DFT results

Crystal	Case	Functional	Remark	Depth of the bulk valence band maximum below the average of the two surface vacuum levels [eV]
a free-standing (100) film of 6 cation layers cut from antipolar orthorhombic (Pbca) Hf0.5Zr0.5O2	indexed on a 10.0 × 5.2 × 5.1 Å cell, Hf and Zr in alternate planes, with 1 × (O replaced by 2 Cl) on each face per 27 Å² cell	r2SCAN+rVV10	the same calculation in HSE06 missed its lab check; the k-mesh can miss a band edge	8.99